Computed values

ZrO2 in the tetragonal P42/nmc structure with La replacing 6.25% of the cations, charge-balanced by vacancies on 1.56% of the O sites, Zr30La2O63 SQS supercell, one configuration, matched to the polar phase's (111) plane at +1% biaxial strain, own lowest-energy orientation
functional: HSE06 on r²SCAN+rVV10 geometries
remark: not checked against measurements
computed Eg (counting any defect levels): 5.5 eV